{"formula": "clean InAs(110)", "case": "surface As atom (bonded to H and 3 In; 0.4 Å below the adsorbate-free surface's top heavy atom) beside the adsorbed product of the step H2S → SH* + H* (H2S dissociates at a bond to H), coverage 0.64 × 10¹⁴ cm⁻²", "xc": "PBEsol ΔSCF on r²SCAN+rVV10 geometries", "remark": "its lab check passed, but had no case like this; the product may have lower forms", "ΔE_B(As 3d5/2) relative to the substrate line [eV]": 0.53}
{"formula": "bare In0.5Ga0.5As(110)", "case": "surface As atom (bonded to H, 2 Ga and In; 0.6 Å below the adsorbate-free surface's top heavy atom) beside reacted HCl (split into Cl (on In) and H (on As)), coverage 0.69 per nm²", "xc": "PBEsol ΔSCF on r²SCAN+rVV10 geometries", "remark": "its lab check passed, but had no case like this; the alloy is an ordered stand-in; other products may be lower", "ΔE_B(As 3d5/2) relative to the substrate line [eV]": 0.64}
{"formula": "clean GaAs(110)", "case": "As atom (bonded to 3 H, and to Ga of the surface) of intact adsorbed AsH3, coverage 0.74 × 10¹⁴ cm⁻²", "xc": "r²SCAN ΔSCF on r²SCAN+rVV10 geometries", "remark": "not checked against measurements", "shift in As 3d5/2 core ionisation energy relative to arsenic attached to 3 H in AsH₃ gas [eV]": -0.79, "As 3d5/2 CLS in the initial-state approximation, relative to As bonded to 3 H in an isolated AsH₃ molecule [eV]": 1.66, "final-state component ΔE_final of the As 3d5/2 shift from As bonded to 3 H in AsH₃ gas [eV]": -2.45}